* gaseous CFBr2I, name: dibromofluoroiodomethane: ωB97X-D3(BJ) F-C-I angle 109 degrees